{"compound": "hexagonal MoP", "space_group": "P-6m2", "system": "dissolved Ga, chemical potentials bounded by the elemental phases or spontaneous vacancy formation, competing compounds not considered", "method": "PBEsol on r²SCAN geometries", "remark": "not checked against measurements", "equilibrium activation energy of diffusion as an interstitial, from its most stable site (Mo-rich) [eV]": 6.23, "equilibrium activation energy of diffusion as an interstitial, from its most stable site (P-rich) [eV]": 4.71}
{"compound": "cubic NiSi₂", "space_group": "Fm-3m", "system": "dissolved Au, chemical potentials bounded by the elemental phases or spontaneous vacancy formation, competing compounds not considered", "method": "r2SCAN", "remark": "not checked against measurements", "equilibrium activation energy of diffusion as an interstitial, from its most stable site (Ni-rich) [eV]": 5.96, "equilibrium activation energy of diffusion as an interstitial, from its most stable site (Si-rich) [eV]": 5.79}
{"compound": "trigonal Ta₂C", "space_group": "P-3m1", "system": "dissolved Pt, chemical potentials bounded by the elemental phases or spontaneous vacancy formation, competing compounds not considered", "method": "RPBE on r²SCAN geometries", "remark": "not checked against measurements; this route is in doubt", "equilibrium activation energy of diffusion as an interstitial, from its most stable site (Ta-rich) [eV]": 6.33, "equilibrium activation energy of diffusion as an interstitial, from its most stable site (C-rich) [eV]": 7.32}
{"compound": "TiN", "space_group": "Fm-3m", "system": "dissolved Ir, rich limits set by the pure elements or spontaneous vacancies, ignoring other compounds", "method": "r2SCAN", "remark": "not checked against measurements", "equilibrium activation energy of diffusion as an interstitial, from its most stable site (Ti-rich) [eV]": 6.55, "equilibrium activation energy of diffusion as an interstitial, from its most stable site (N-rich) [eV]": 7.80}
{"compound": "orthorhombic TiSi", "space_group": "Pnma", "system": "dissolved Mo, chemical potentials bounded by the elemental phases or spontaneous vacancy formation, competing compounds not considered", "method": "optB86b-vdW on r²SCAN geometries", "remark": "not checked against measurements", "equilibrium activation energy of diffusion as an interstitial, from its most stable site (Ti-rich) [eV]": 4.89, "equilibrium activation energy of diffusion as an interstitial, from its most stable site (Si-rich) [eV]": 6.44}
{"compound": "tetragonal Ta₄N₅", "space_group": "I4/m", "system": "dissolved Cr, chemical potentials bounded by the elemental phases or spontaneous vacancy formation, competing compounds not considered", "method": "RPBE on r²SCAN geometries", "remark": "not checked against measurements; this route is in doubt", "equilibrium activation energy of diffusion as an interstitial, from its most stable site (Ta-rich) [eV]": 4.57, "equilibrium activation energy of diffusion as an interstitial, from its most stable site (N-rich) [eV]": 6.33}
{"compound": "tetragonal WSi₂", "space_group": "I4/mmm", "system": "dissolved Ga, chemical potentials bounded by the elemental phases or spontaneous vacancy formation, competing compounds not considered", "method": "RPBE on r²SCAN geometries", "remark": "not checked against measurements; may not be converged with the cell's size; a lower, disordered structure isn't counted; this route is in doubt", "equilibrium activation energy of diffusion as an interstitial, from its most stable site (W-rich) [eV]": 6.71, "equilibrium activation energy of diffusion as an interstitial, from its most stable site (Si-rich) [eV]": 6.25}
{"compound": "cubic HfC", "space_group": "Fm-3m", "system": "dissolved Mn, chemical potentials bounded by the elemental phases or spontaneous vacancy formation, competing compounds not considered", "method": "optB86b-vdW on r²SCAN geometries", "remark": "not checked against measurements", "equilibrium activation energy of diffusion as an interstitial, from its most stable site (Hf-rich) [eV]": 4.47, "equilibrium activation energy of diffusion as an interstitial, from its most stable site (C-rich) [eV]": 5.89}
{"compound": "hexagonal Pd₂Si", "space_group": "P-62m", "system": "dissolved Au, chemical potentials bounded by the elemental phases or spontaneous vacancy formation, competing compounds not considered", "method": "RPBE on r²SCAN geometries", "remark": "not checked against measurements; this route is in doubt", "equilibrium activation energy of diffusion as an interstitial, from its most stable site (Pd-rich) [eV]": 3.97, "equilibrium activation energy of diffusion as an interstitial, from its most stable site (Si-rich) [eV]": 3.80}
{"compound": "hexagonal TiB₂", "space_group": "P6/mmm", "system": "dissolved Be, chemical potentials bounded by the elemental phases or spontaneous vacancy formation, competing compounds not considered", "method": "RPBE on r²SCAN geometries", "remark": "not checked against measurements; may not be converged with the cell's size; this route is in doubt", "equilibrium activation energy of diffusion as an interstitial, from its most stable site (Ti-rich) [eV]": 6.68, "equilibrium activation energy of diffusion as an interstitial, from its most stable site (B-rich) [eV]": 5.38}
{"compound": "cubic Mo₃Si", "space_group": "Pm-3n", "system": "dissolved Ru, chemical potentials bounded by the elemental phases or spontaneous vacancy formation, competing compounds not considered", "method": "PBEsol on r²SCAN geometries", "remark": "not checked against measurements", "equilibrium activation energy of diffusion as an interstitial, from its most stable site (Mo-rich) [eV]": 7.10, "equilibrium activation energy of diffusion as an interstitial, from its most stable site (Si-rich) [eV]": 7.49}
{"compound": "hexagonal NbN", "space_group": "P-6m2", "system": "dissolved Ag, chemical potentials bounded by the elemental phases or spontaneous vacancy formation, competing compounds not considered", "method": "r2SCAN", "remark": "not checked against measurements; a lower, disordered structure isn't counted; this route is in doubt", "equilibrium activation energy of diffusion as an interstitial, from its most stable site (Nb-rich) [eV]": 9.93, "equilibrium activation energy of diffusion as an interstitial, from its most stable site (N-rich) [eV]": 12.59}
{"compound": "HfB2", "space_group": "P6/mmm", "system": "dissolved Rh, rich limits set by the pure elements or spontaneous vacancies, ignoring other compounds", "method": "PBEsol on r²SCAN geometries", "remark": "not checked against measurements; may not be converged with the cell's size; this route is in doubt", "equilibrium activation energy of diffusion as an interstitial, from its most stable site (Hf-rich) [eV]": 8.26, "equilibrium activation energy of diffusion as an interstitial, from its most stable site (B-rich) [eV]": 9.58}
{"compound": "trigonal V₂N", "space_group": "P-31m", "system": "dissolved Ga, chemical potentials bounded by the elemental phases or spontaneous vacancy formation, competing compounds not considered", "method": "RPBE on r²SCAN geometries", "remark": "not checked against measurements", "equilibrium activation energy of diffusion as an interstitial, from its most stable site (V-rich) [eV]": 4.04, "equilibrium activation energy of diffusion as an interstitial, from its most stable site (N-rich) [eV]": 5.31}
{"compound": "hexagonal TaSi₂", "space_group": "P6₂22", "system": "dissolved V, chemical potentials bounded by the elemental phases or spontaneous vacancy formation, competing compounds not considered", "method": "r2SCAN", "remark": "not checked against measurements", "equilibrium activation energy of diffusion as an interstitial, from its most stable site (Ta-rich) [eV]": 4.94, "equilibrium activation energy of diffusion as an interstitial, from its most stable site (Si-rich) [eV]": 6.32}
{"compound": "orthorhombic NiSi", "space_group": "Pnma", "system": "dissolved Be, chemical potentials bounded by the elemental phases or spontaneous vacancy formation, competing compounds not considered", "method": "optB86b-vdW on r²SCAN geometries", "remark": "not checked against measurements", "equilibrium activation energy of diffusion as an interstitial, from its most stable site (Ni-rich) [eV]": 3.20, "equilibrium activation energy of diffusion as an interstitial, from its most stable site (Si-rich) [eV]": 2.22}
{"compound": "W2C", "space_group": "P-31m", "system": "dissolved Ge, rich limits set by the pure elements or spontaneous vacancies, ignoring other compounds", "method": "RPBE on r²SCAN geometries", "remark": "not checked against measurements", "equilibrium activation energy of diffusion as an interstitial, from its most stable site (W-rich) [eV]": 3.16, "equilibrium activation energy of diffusion as an interstitial, from its most stable site (C-rich) [eV]": 3.21}
{"compound": "orthorhombic IrSi", "space_group": "Pnma", "system": "dissolved Rh, chemical potentials bounded by the elemental phases or spontaneous vacancy formation, competing compounds not considered", "method": "r2SCAN", "remark": "not checked against measurements", "equilibrium activation energy of diffusion as an interstitial, from its most stable site (Ir-rich) [eV]": 3.71, "equilibrium activation energy of diffusion as an interstitial, from its most stable site (Si-rich) [eV]": 5.17}
{"compound": "orthorhombic Mo₂C", "space_group": "Pbcn", "system": "dissolved Os, chemical potentials bounded by the elemental phases or spontaneous vacancy formation, competing compounds not considered", "method": "PBEsol on r²SCAN geometries", "remark": "not checked against measurements", "equilibrium activation energy of diffusion as an interstitial, from its most stable site (Mo-rich) [eV]": 5.63, "equilibrium activation energy of diffusion as an interstitial, from its most stable site (C-rich) [eV]": 5.93}
{"compound": "RhSi", "space_group": "Pnma", "system": "dissolved Mg, rich limits set by the pure elements or spontaneous vacancies, ignoring other compounds", "method": "PBEsol on r²SCAN geometries", "remark": "not checked against measurements", "equilibrium activation energy of diffusion as an interstitial, from its most stable site (Rh-rich) [eV]": 3.84, "equilibrium activation energy of diffusion as an interstitial, from its most stable site (Si-rich) [eV]": 3.35}
{"compound": "hexagonal MoC", "space_group": "P-6m2", "system": "dissolved Ir, chemical potentials bounded by the elemental phases or spontaneous vacancy formation, competing compounds not considered", "method": "r2SCAN", "remark": "not checked against measurements", "equilibrium activation energy of diffusion as an interstitial, from its most stable site (Mo-rich) [eV]": 9.10, "equilibrium activation energy of diffusion as an interstitial, from its most stable site (C-rich) [eV]": 9.53}
{"compound": "HfN", "space_group": "Fm-3m", "system": "dissolved Sb, rich limits set by the pure elements or spontaneous vacancies, ignoring other compounds", "method": "RPBE on r²SCAN geometries", "remark": "not checked against measurements", "equilibrium activation energy of diffusion as an interstitial, from its most stable site (Hf-rich) [eV]": 8.84, "equilibrium activation energy of diffusion as an interstitial, from its most stable site (N-rich) [eV]": 9.60}
{"compound": "trigonal Ta₂N", "space_group": "P-31m", "system": "dissolved Fe, chemical potentials bounded by the elemental phases or spontaneous vacancy formation, competing compounds not considered", "method": "optB86b-vdW on r²SCAN geometries", "remark": "not checked against measurements", "equilibrium activation energy of diffusion as an interstitial, from its most stable site (Ta-rich) [eV]": 3.59, "equilibrium activation energy of diffusion as an interstitial, from its most stable site (N-rich) [eV]": 5.14}
{"compound": "cubic CoSi₂", "space_group": "Fm-3m", "system": "dissolved In, chemical potentials bounded by the elemental phases or spontaneous vacancy formation, competing compounds not considered", "method": "PBEsol on r²SCAN geometries", "remark": "not checked against measurements", "equilibrium activation energy of diffusion as an interstitial, from its most stable site (Co-rich) [eV]": 4.37, "equilibrium activation energy of diffusion as an interstitial, from its most stable site (Si-rich) [eV]": 3.50}